Cd6TeS3Se2 (Cm) (-0.5% biaxial strain in the (001) plane) was studied in PBE, where its mean electron effective mass equals 0.08 electron masses.
CSiO4 (C2) was studied in revPBE, where its calculated band gap equals 6.3 eV.
K3Bi (Fm-3m) (at 2 GPa) was studied in HSE06+D3(BJ), where its calculated band gap equals 1.2 eV.
VSi (Pnma) was studied in PET-OMAD-S (machine-learned potential), where its volume equals 13 Å³ per atom.